{"compound": "Co4AgAl5", "space_group": "P4/mmm", "method": "PET-OMat-S (machine-learned potential)", "second-order elastic constant C44 [GPa]": 87.80, "polycrystalline Poisson's ratio ν (Hill average)": 0.272, "polycrystalline longitudinal sound velocity [km s⁻¹]": 6.251, "transverse acoustic velocity v_T in polycrystalline form [km s⁻¹]": 3.496, "Debye temperature from elastic constants [K]": 498.1}
{"compound": "CaMnPH", "space_group": "P6₃mc", "method": "MACE-MPA-0 (machine-learned potential)", "remark": "not the ground state", "second-order elastic constant C44 [GPa]": 35.40, "polycrystalline Poisson's ratio ν (Hill average)": 0.221, "polycrystalline longitudinal sound velocity [km s⁻¹]": 5.148, "transverse acoustic velocity v_T in polycrystalline form [km s⁻¹]": 3.081, "Debye temperature from elastic constants [K]": 396.5}
{"compound": "Pb₃H₄Br₂", "space_group": "P-3m1", "method": "DFT-LDA", "second-order elastic constant C44 [GPa]": 12.07, "polycrystalline Poisson's ratio ν (Hill average)": 0.316}
{"compound": "Ni₃Pt₄Cu", "space_group": "P4/mmm", "method": "MACE-MPA-0 (machine-learned potential)", "second-order elastic constant C44 [GPa]": 103.4, "polycrystalline Poisson's ratio ν (Hill average)": 0.330, "polycrystalline longitudinal sound velocity [km s⁻¹]": 4.462, "transverse acoustic velocity v_T in polycrystalline form [km s⁻¹]": 2.248, "Debye temperature from elastic constants [K]": 314.9}
{"compound": "SnSi₈C", "space_group": "R3m", "method": "MACE-MPA-0 (machine-learned potential)", "second-order elastic constant C44 [GPa]": 26.16, "polycrystalline Poisson's ratio ν (Hill average)": 0.331, "polycrystalline longitudinal sound velocity [km s⁻¹]": 6.384, "transverse acoustic velocity v_T in polycrystalline form [km s⁻¹]": 3.209, "Debye temperature from elastic constants [K]": 396.1}
{"compound": "MgTiZn", "space_group": "P4/nmm", "method": "PET-OMat-S (machine-learned potential)", "second-order elastic constant C44 [GPa]": 55.57, "polycrystalline Poisson's ratio ν (Hill average)": 0.261, "polycrystalline longitudinal sound velocity [km s⁻¹]": 5.100, "transverse acoustic velocity v_T in polycrystalline form [km s⁻¹]": 2.900, "Debye temperature from elastic constants [K]": 367.7}
{"compound": "BiSO", "space_group": "I4/mmm", "method": "SevenNet-0 (machine-learned potential)", "second-order elastic constant C44 [GPa]": 9.54, "polycrystalline Poisson's ratio ν (Hill average)": 0.390}
{"compound": "Sc4LiCu2Zn", "space_group": "R-3m", "method": "PET-MAD-S 1.6 (machine-learned potential)", "second-order elastic constant C44 [GPa]": 37.62, "polycrystalline Poisson's ratio ν (Hill average)": 0.278, "polycrystalline longitudinal sound velocity [km s⁻¹]": 5.495, "transverse acoustic velocity v_T in polycrystalline form [km s⁻¹]": 3.049, "Debye temperature from elastic constants [K]": 387.6}
{"compound": "Fe4Co5", "space_group": "I4/mmm", "method": "MEAM (force field)", "second-order elastic constant C44 [GPa]": 154.0, "polycrystalline Poisson's ratio ν (Hill average)": 0.328, "polycrystalline longitudinal sound velocity [km s⁻¹]": 6.165, "transverse acoustic velocity v_T in polycrystalline form [km s⁻¹]": 3.123, "Debye temperature from elastic constants [K]": 461.8}
{"compound": "LaPt₄ZnGa₂", "space_group": "R-3m", "method": "PET-OMat-S (machine-learned potential)", "second-order elastic constant C44 [GPa]": 38.45, "polycrystalline Poisson's ratio ν (Hill average)": 0.364, "polycrystalline longitudinal sound velocity [km s⁻¹]": 3.687, "transverse acoustic velocity v_T in polycrystalline form [km s⁻¹]": 1.706, "Debye temperature from elastic constants [K]": 217.8}
{"compound": "Li3AgLu4Se8", "space_group": "P-3m1", "method": "PET-OMAD-S (machine-learned potential)", "second-order elastic constant C44 [GPa]": 23.05, "polycrystalline Poisson's ratio ν (Hill average)": 0.284, "polycrystalline longitudinal sound velocity [km s⁻¹]": 3.519, "transverse acoustic velocity v_T in polycrystalline form [km s⁻¹]": 1.934, "Debye temperature from elastic constants [K]": 230.3}
{"compound": "Al3CoNi", "space_group": "P3m1", "method": "PET-OMat-S (machine-learned potential)", "second-order elastic constant C44 [GPa]": 79.05, "polycrystalline Poisson's ratio ν (Hill average)": 0.258, "polycrystalline longitudinal sound velocity [km s⁻¹]": 7.052, "transverse acoustic velocity v_T in polycrystalline form [km s⁻¹]": 4.030, "Debye temperature from elastic constants [K]": 556.9}